Computed values

| crystal | symmetry | case | functional | remark | result |
|---|---|---|---|---|---|
| monoclinic hafnium oxide | - | Re-for-Hf substitution (ReHf), net spin 1 μB at charge -4 and 0 μB at charge -5 | HSE06 hybrid DFT | an unsure charge correction; the host also self-traps holes; such values missed their lab check | full width at half maximum of the emission band at 0 K for hole capture at charge -5 0.47 eV |
| 4H-silicon carbide | - | Ca-for-Si substitution (CaSi), on the quasi-cubic site of Si, net spin 1 μB at charge +1 and 2 μB at charge 0 | HISS | the spin is unsure; may be a broken-symmetry spin state; such values missed their lab check | full width at half maximum of the emission band at 0 K for electron capture at charge +1 0.35 eV |
| diamond cubic Si | Fd-3m | Pt on Si's site next to Sn on Si's site, net spin 1 μB at charge +1 and 0 μB at charge 0 | HSE06 hybrid DFT | the spin is unsure; such values missed their lab check | full width at half maximum of the emission band at 0 K for electron capture at charge +1 0.12 eV; full width at half maximum of the emission band at 0 K for hole capture at charge 0 0.10 eV |
| β-silicon nitride | - | Si self-interstitial (Siᵢ), net spin 1 μB at charge +1 and 0 μB at charge 0 | r2SCAN meta-GGA | the spin is unsure; such values missed their lab check | full width at half maximum of the emission band at 0 K for electron capture at charge +1 0.41 eV; full width at half maximum of the emission band at 0 K for hole capture at charge 0 0.50 eV |
| wurtzite gallium nitride | P6₃mc | P-for-N substitution (PN), net spin 1 μB at charge +1 and 0 μB at charge 0 | r2SCAN meta-GGA | one charge would lose its carrier to a band; depends on the cell's size; such values missed their lab check | full width at half maximum of the emission band at 0 K for electron capture at charge +1 0.31 eV |
| beta-gallium oxide | - | Ag-for-Ga substitution (AgGa), on the Ga site with 6 O neighbours at a mean 2.00 Å, net spin 2 μB at charge 0 and 1 μB at charge -1 | r2SCAN meta-GGA | the host also self-traps holes; such values missed their lab check | full width at half maximum of the emission band at 0 K for hole capture at charge -1 0.47 eV |
| InGaZnO4 | P2/m | S on O's site, with its cations ordered, on the O site with 2 Ga + 2 Zn neighbours at a mean 2.03 Å, net spin 1 μB at charge +1 and 0 μB at charge 0, in a metastable form at charge 0 | HSE06 hybrid DFT | one charge is never the lowest (negative U); such values missed their lab check | full width at half maximum of the emission band at 0 K for electron capture at charge +1 0.44 eV |
| monoclinic zirconia | P2₁/c | Os-for-Zr substitution (OsZr), net spin 1 μB at charge -3 and 0 μB at charge -4, in a metastable form at charge -4 | DD-r²SCAN | one charge is never the lowest (negative U); it has rearranged away from the named sites; the host also self-traps holes; such values missed their lab check | full width at half maximum of the emission band at 0 K for hole capture at charge -4 0.51 eV |